DFT results

| crystal | space group | system | functional | remark | work function φ [eV] |
|---|---|---|---|---|---|
| (11-20)-oriented NiSnAs$_{2}$ surface | R3m | 8.0 Å thick film | DFT (LDA) | - | 4.5 |
| Co$_{2}$GaAs | - | (001) film, thickness: approx. 9 Å, indexing: ordered cell, substitution: Pt for outermost Co | revPBE | doubtful | 4.8 |
| (001)-oriented SrNiO$_{2}$ surface | Cmcm | 5.6 Å thick film | DFT-PBEsol | - | 3.4 |
| (110)-oriented TiVSi$_{4}$ surface | F222 | 8.1 Å thick film | DFT (LDA) | - | 4.4 |
| CoRu | Cmcm | (001) surface, 11.7 Å film | DFT-PBEsol | - | 5.1 |
| TiSi | Cmmm | (100) surface, 12.7 Å film | DFT-PBEsol | - | 3.9 |
| RuRh2CoAl4 | P4mm | (110) surface, 6.2 Å film | DFT-r2SCAN | - | 4.8 |
| PdPt | - | (101) film, about 11 Å thick ({111} on the underlying cubic axes), with Au for the outermost Pd | DFT (LDA) | - | 6.0 |
| (001)-oriented BaNi$_{2}$As$_{2}$ surface | C2/m | 11.9 Å thick film | DFT-PBE | - | 4.1 |
| (110)-oriented HfBiZn surface | P4/mmm | 6.8 Å thick film | DFT-PBE | doubtful: the cells may differ in a second way, such as a distortion that only some of them made, so their differences needn't come from the stated change | 4.1 |
| FeS | P4/nmm | sheet, 2-layer | PBE+D3(BJ) | doubtful | 4.8 |
| (100)-oriented IrNiSi$_{2}$ surface | Pmn2$_{1}$ | 7.0 Å thick film | DFT-r2SCAN | - | 4.9 |
| (100)-oriented FeNiB$_{2}$ surface | Pmn2$_{1}$ | 4.6 Å thick film | DFT (LDA) | doubtful | 5.3 |
| (010)-oriented WMo$_{4}$ surface | Fmmm | 4.4 Å thick film | DFT-PBEsol | - | 4.6 |
| (001)-oriented TiPt$_{8}$ surface | I4/mmm | 7.9 Å thick film | DFT-PBE | - | 5.2 |
| (100)-oriented Mn$_{2}$Cu$_{3}$ surface | C2/m | 7.3 Å thick film | DFT-PBE | - | 3.7 |
| (010)-oriented orthorhombic ZrRuP surface | - | 5.8 Å thick film | DFT-PBE | - | 4.1 |
| (001)-oriented ReTe$_{2}$ surface | Pa-3 | 13.1 Å thick film | optB88-vdW | - | 4.7 |
| (110)-oriented TiGeSi surface | F222 | 6.3 Å thick film | DFT-PBE | - | 4.5 |
| TaSTe | R3m | sheet, 4-layer | optB86b-vdW | doubtful | 5.1 |
| (001)-oriented TiAl$_{2}$ surface | Cmcm | 5.6 Å thick film | DFT-PBE | - | 4.1 |
| (001)-oriented PdNiGe surface | P4/nmm | 18.6 Å thick film | DFT-PBEsol | - | 4.5 |
| HfTi3N4 | C2/m | (010) surface, 6.1 Å film | DFT (LDA) | - | 3.6 |
| (010)-oriented MoAl$_{2}$ surface | Cmmm | 12.1 Å thick film | DFT (LDA) | - | 4.6 |